[MACE-MPA-0 (machine-learned potential)] WTi3Si2Ge2 in #47: lowest zone-center optical phonon frequency (negative if imaginary) = -72.73 cm-1
[DFT-HSE06] BaAgSb in #194 (remark: doubtful: it includes the strain energy of another functional's geometry): formation energy from the elements = -0.93 eV per atom
[DFT-r2SCAN] Pt4AgTiCu4 in #47: formation energy from the elements = -0.36 eV per atom
[DFT-r2SCAN] K2N3Br in #127: calculated direct gap E_g,dir = 4.435 eV
[DFT-PBEsol] BeHg2Zn2Se5 in I-4m2, +1.2% uniaxial strain along [100]: strain energy = 0.672 meV/atom, uniaxial tensile stress (negative in compression) = 0.762 GPa
[r2SCAN+rVV10] TaWSe3Te in #156, +3% [0001]/[1-100] shear strain: DOS near E_F (about ±0.2 eV) = 0.493 states/eV per atom
[DFT-PBEsol] CdLaY in #63: K_0 = 44 GPa
[DFT-HSE06] GeSiN2O in Cc: calculated direct gap E_g,dir = 5.571 eV
[SevenNet-0 (machine-learned potential)] BaMoRuAs2 in #119: elastic stiffness constant C44 = 17.52 GPa, Poisson's ratio (Voigt–Reuss–Hill average) = 0.363, isotropic aggregate V_P = 3.440 km s⁻¹, shear sound speed (polycrystalline) = 1.597 km s⁻¹, Debye characteristic temperature from elastic data = 190.5 K
[DFT-PBEsol] Cd3Zn3S2Se4 in P3m1: formation energy from the elements = -0.62 eV per atom
[DFT-PBEsol] CoAuBi3 in #11, biaxial ε_∥ = +1%, (001) plane: lowest zone-center optical phonon frequency (negative if imaginary) = 31.63 cm-1
[PET-OMat-S (machine-learned potential)] Zr5TiSn2 in #139 (remark: without LO-TO splitting): maximum zone-center phonon frequency (no LO-TO splitting) = 200 cm-1